{"formula": "Hg3Al3S3IBr2", "sg": "P31m, no. 157", "xc": "hybrid DFT (HSE06)", "remark": "doubtful: it includes the strain energy of another functional's geometry", "enthalpy of mixing ΔH_mix from the P3m1 end members HgAlSBr and HgAlSI [meV atom⁻¹]": 2.545}